Simulation summary

The (10-10) surface of TaMoN2 in P-3m1 (7.5 Å film) was studied in DFT (PBEsol), where its density of electronic states g(E) within roughly 0.2 eV on either side of the Fermi level equals 0.399 states/eV per atom.